DFT results

- monoclinic ZrO2 [P21/c], interstitial N: DD-RSH-CAM (remark: the guest may have taken a host atom's site) distance from the N atom to its nearest neighbour, Zr (charge -3) 2.00 Å